According to BLYP, CaLaY2In8 (R3m) (remark: doubtful: it includes the strain energy of another functional's geometry) has an energy of mixing ΔE$_{mix}$ (reference states: CaY$_3$In$_8$ and CaLa$_3$In$_8$, both in space group R3m) of 7.506 meV/atom.